When ZrSi<sub>2</sub> (P6/mmm, no. 191) is calculated with WC, the DOS near E<sub>F</sub> (about ±0.2 eV) is 0.512 states/eV per atom, the ⟨v<sub>F</sub>⟩ is 7.354 10⁵ m/s and the energy per atom referenced to the Cmcm structure is 364.1 meV/atom.